Calculated properties

With DFT (LDA), we obtain for Sb4Te3Se3 (space group P1) a theoretical HOMO-LUMO energy gap ΔE$_{HL}$ of 0.030 eV. With DFT (PBEsol), we obtain for N substituting for S in PdSeS (space group P212121) (12.5% N) a theoretical HOMO-LUMO energy gap ΔE$_{HL}$ of 0.000 eV. With PBE+D3, we obtain for $\mathrm{Cl_{Se}}$ (site 2 of 2) in BiSb$_3$Se$_2$Te$_4$ (space group P1) (1 in every 6 substituted) a theoretical HOMO-LUMO energy gap ΔE$_{HL}$ of 0.000 eV. With AM05, we obtain for $\mathrm{V_{Nb}}^{0}$ in NbP (space group I4$_1$md) (simulation box of 36 atoms) a theoretical HOMO-LUMO energy gap ΔE$_{HL}$ of 0.000 eV. With revTPSS, we obtain for $\mathrm{Sb_{Ge}}$ in SnGe (space group P6$_3$mc) (25% Sb substitution) a theoretical HOMO-LUMO energy gap ΔE$_{HL}$ of 0.000 eV. Calculations on $\mathrm{Ga_{Si}}$ (next to 4 Ge) in SnSi$_2$CGe$_2$ (space group P3m1) (25% Ga substitution) with DFT (PBEsol) yield a theoretical HOMO-LUMO energy gap ΔE$_{HL}$ of 0.000 eV. Calculations on Ga substituting for Sn (site 1 of 3) in Sn3Si5 (space group Pmm2) (1 in 12) with DFT (PBEsol) yield a theoretical HOMO-LUMO energy gap ΔE$_{HL}$ of 0.000 eV. With optB88-vdW, we obtain for $\mathrm{Al_{Si}}$ in TiHf$_3$Si$_2$C$_6$ (space group P31m) (1 in every 6 substituted) a theoretical HOMO-LUMO energy gap ΔE$_{HL}$ of 0.000 eV. Calculations on $\mathrm{Ti_{Bi}}$ in GeBiSbSe$_4$ (space group R3m) (1 in every 4 substituted) with rev-vdW-DF2 yield a theoretical HOMO-LUMO energy gap ΔE$_{HL}$ of 0.000 eV. With hybrid DFT (HSE06), we obtain for a neutral Si-on-Cr antisite in a sheet of CrSiTe3 (30-atom cell) (remark: doubtful: the step to a band edge, which was taken from another method's bands, may not hold here) a theoretical HOMO-LUMO energy gap ΔE$_{HL}$ of 0.165 eV. Calculations on In substituting for Si (site 2 of 3) in Ge11Si3 (space group Cm) (1 in 9) with DFT (PBEsol) yield a theoretical HOMO-LUMO energy gap ΔE$_{HL}$ of 0.000 eV. With DFT (LDA), we obtain for $\mathrm{Se_{Bi}}^{0}$ (site 1 of 6) in Bi$_6$TeSe$_5$ (space group P3m1) (simulation box of 36 atoms) a theoretical HOMO-LUMO energy gap ΔE$_{HL}$ of 0.000 eV. With r²SCAN+D3(BJ)-ATM, we obtain for InN a theoretical HOMO-LUMO energy gap ΔE$_{HL}$ of 0.084 eV. With AM05, we obtain for N substituting for O (4-fold site) in SnSiO4 (space group Cmmm) (25% N) a theoretical HOMO-LUMO energy gap ΔE$_{HL}$ of 0.365 eV. Calculations on Sb substituting for Si (site 3 of 6) in SiGe (space group P3m1) (1 in 18) with GFN1-xTB (tight binding) yield a theoretical HOMO-LUMO energy gap ΔE$_{HL}$ of 0.000 eV. Calculations on PNbS4 (space group I-4) with r²SCAN+D3(BJ)-ATM yield a theoretical HOMO-LUMO energy gap ΔE$_{HL}$ of 0.059 eV.